DFT results

According to r2SCAN, with independent particles, LaNi4Pt in Cmmm has an extinction coefficient k of the film at 365 nm of 2.72 and a refractive index n of the film at 365 nm of 2.04.
According to r2SCAN, with independent particles, Er5Ir2O12 in C2/m has an extinction coefficient k of the film at 365 nm of 0.33 and a refractive index n of the film at 365 nm of 2.14.
According to r2SCAN, with independent particles, hexagonal Co2Ge in P63/mmc has an extinction coefficient k of the film at 365 nm of 2.16 and a refractive index n of the film at 365 nm of 2.46.
According to r2SCAN, with independent particles, HfBi in Cmcm has an extinction coefficient k of the film at 365 nm of 2.64 and a refractive index n of the film at 365 nm of 3.20.
At the r2SCAN with the gap of HSE06, with independent particles level, Ag2Ta4O11 in R-3c shows an extinction coefficient k of the film at 365 nm of 0.00 and a refractive index n of the film at 365 nm of 2.42.
At the r2SCAN, with independent particles level, YIr2P in Pnma shows an extinction coefficient k of the film at 365 nm of 2.20 and a refractive index n of the film at 365 nm of 2.80.
According to r2SCAN, with independent particles, CaCu4As3 in P4/mmm has an extinction coefficient k of the film at 365 nm of 2.31 and a refractive index n of the film at 365 nm of 2.62.
At the r2SCAN, with independent particles level, TaTe5 in Cmcm shows an extinction coefficient k of the film at 365 nm of 2.19 and a refractive index n of the film at 365 nm of 2.44.
At the r2SCAN with the gap of HSE06, with independent particles level, Tl2SnO3 in Pnma shows an extinction coefficient k of the film at 365 nm of 0.80 and a refractive index n of the film at 365 nm of 3.06.
According to r2SCAN+U with the gap of HSE06, with independent particles, SnVO4 in P-421m has an extinction coefficient k of the film at 365 nm of 0.16 and a refractive index n of the film at 365 nm of 2.59.
At the r2SCAN+rVV10, with independent particles level, rhombohedral AgSbTe2 shows an extinction coefficient k of the film at 365 nm of 3.90 and a refractive index n of the film at 365 nm of 1.00.
According to r2SCAN, with independent particles, Pr4InTe3 in Pm-3m has an extinction coefficient k of the film at 365 nm of 1.42 and a refractive index n of the film at 365 nm of 2.59.